formula & case & method & remark & kinetic energy of the projectile (at 1.2 fs) [eV] & kinetic energy of the projectile (at 7.1 fs) [eV] & kinetic energy of the projectile (at 13 fs) [eV] & kinetic energy of the projectile (at 18.9 fs) [eV] & kinetic energy of the projectile (at 26.3 fs) [eV] & kinetic energy of the projectile (at 30.5 fs) [eV] \\
\hline
hydroxylated monoclinic HfO2(001), with 7.6 bridging OH per nm² & one impact of a neutral 25 eV Ar atom, incident along the normal, aimed at a point 0.1 Å from the highest Hf atom, on a line that passes 1.83 Å from O at the top and 1.78 Å from O 0.3 Å below the top, slab at 0 K, depths below the host's highest atom, negative above it & r2SCAN molecular dynamics & one trajectory, not a mean & 25.03 & 25.02 & 24.69 & 23.02 & 12.54 & 2.20 \\